Compound & Space group & Theory & E$_{rel}$ (reference: C2/m ordering, 67% unlike pairs) [meV per atom] \\
\hline
Zr$_2$SnPtS$_8$ & C2/m & PET-OMat-S (machine-learned potential) & 0.760 \\